Calculated properties

## Fe2Na2OSe2(100) slab (I4/mmm), 10.0 Å slab
PBEsol+DMFT results
largest lasting moment of a d shell in the paramagnet: 3.536 μB
largest instantaneous moment of a d shell: 3.592 μB